Calculated properties

Ga2SeS [P-3m1, #164], freestanding sheet, 1L
functional: LDA
energy of cleavage: 0.14 J m⁻²

epsilon-InSe [P-6m2, #187], freestanding sheet, number of layers: 3
functional: PET-MAD-S 1.6+D3(BJ) (machine-learned potential)
energy of cleavage: 0.30 J m⁻²

orthorhombic AgF2, freestanding sheet, 1L
functional: rev-vdW-DF2
energy of cleavage: 0.54 J m⁻²

In3Te4 [R-3m], sheet, 1 layer
functional: PBE+D3(BJ)
energy of cleavage: 0.45 J m⁻²

2H β-GaSe, freestanding sheet, 1L
functional: LDA
energy of cleavage: 0.17 J m⁻²

W2SSe3 [Pmc21], sheet, 1 layer
functional: r²SCAN+D3(BJ)
energy of cleavage: 0.46 J m⁻²

H2ZnO2 [P-3m1, #164], freestanding sheet, 1L
functional: r²SCAN+D3(BJ)-ATM
energy of cleavage: 0.55 J m⁻²

hafnium zirconium sulfide (HfZrS4) [C2/m, #12], freestanding sheet, number of layers: 2
functional: r²SCAN+D3(BJ)
energy of cleavage: 0.35 J m⁻²

NbSTe [R3m, #160], freestanding sheet, 1L
functional: rev-vdW-DF2
energy of cleavage: 0.44 J m⁻²

rhombohedral MoS2, freestanding sheet, number of layers: 2
functional: PBE+D3(BJ)
energy of cleavage: 0.55 J m⁻²

SbGaSe2Te [R3m], sheet, 3 layers
functional: LDA
remark: doubtful: it includes the strain energy of another functional's geometry
energy of cleavage: 0.34 J m⁻²

ZrSnS4 [P2/m], sheet, 1 layer
functional: LDA
energy of cleavage: 0.27 J m⁻²

WMoSSe3 [Cm, #8], freestanding sheet, 1L
functional: MACE-MPA-0+D3(BJ) (machine-learned potential)
energy of cleavage: 0.49 J m⁻²

yttrium chloride (YCl) [R-3m, #166], freestanding sheet, number of layers: 3
functional: PBE+D3(BJ)
energy of cleavage: 0.24 J m⁻²

Ga4TeSe2S [P2/m, #10], freestanding sheet, number of layers: 2
functional: PBE+D3(BJ)
energy of cleavage: 0.33 J m⁻²

Zn2PBr [P3m1, #156], freestanding sheet, number of layers: 2
functional: r²SCAN+D3(BJ)
energy of cleavage: 0.31 J m⁻²